Computed values

r2SCAN on HSE06 geometries gives the (Zr_Al + F_O) complex in alpha-alumina (charge -1, spin 1/2, about C1 symmetry, nucleus: Al with 1 F at 1.73 Å and 5 O at 1.88 to 1.98 Å, 3.1 Å from the atom with the most spin) (remark: the isotropic part lacks core polarization) a ²⁷Al isotropic hyperfine coupling constant of 18.3 MHz and a ²⁷Al dipolar hyperfine coupling b (A∥ = a_iso + 2b) of 3.30 MHz.

ωB97M-V/SMD//B3LYP-D4 predicts that the aqueous cleavage of the Si-H bond of SiH(NH2)2-H (a cluster model of hydrogen-rich nitride or polysilazane) by HF (associative attack at 1 molar etchant, with 3 more water molecules included explicitly) (remark: this method missed its lab check; the change with temperature is unreliable; probably overstates the barrier, as another protonated group would leave first) has a free energy of activation ΔG_act (80 °C, max. rise from reactants or any prior minimum) of 83.5 kJ/mol and a base-10 logarithm of the per-bond Eyring rate in s⁻¹ at 80 °C and an etchant concentration of 1 mol L⁻¹ of 0.5.

ωB97M-V//r2SCAN+rVV10 predicts that the reaction P(SiH3)3(g) + Cl* → P(SiH3)2* + SiH3Cl(g) (exchange with a surface group; the two bonds swap partners) at a surface Ge atom on Cl-covered Ge(001)-2×1 (2.56 nm² cell) (remark: not checked against measurements; includes a rearrangement after desorption) has a desorption energy of the volatile product of 0.02 eV.

RPBE ΔSCF on r2SCAN+rVV10 geometries predicts that an N atom (bonded to 2 C and Ti; one of 2 alike) of intact adsorbed Ti(NMe2)4 on bare C54-TiSi2(001) (coverage 0.64 per nm²) (remark: not checked against measurements; the thin slab distorts; the surface is metastable, as it has a lower form; partly dissociated, with a bond stretched by over 18%) has a N 1s binding energy shift with respect to N bound to 2 C and one Ti in gas-phase TDMAT (work function of the adsorbate-free surface added) of -1.24 eV.